Calculated properties

We ran vdW-DF-C09 on the (11-20) surface of CoPdNi5 (space group R3m) (5.0 Å film) (remark: doubtful: it includes the strain energy of another functional's geometry) and found that its surface energy is 2.85 J/m2.

When CoPt2Ni3(11-20) (space group P3m1, No. 156) (6.6-Å-thick slab) is calculated with HSE (remark: doubtful: it includes the strain energy of another functional's geometry), the surface energy is 1.91 J/m2.

When MgCu2GeSe4(100) (space group I-42m, No. 121) (8.6-Å-thick slab) is calculated with r²SCAN, the surface energy is 0.86 J/m2.

When the (110) surface of HfTiGe4 (space group C2/m) (8.9 Å film) is calculated with optB88-vdW (remark: doubtful: it includes the strain energy of another functional's geometry), the surface energy is 1.17 J/m2.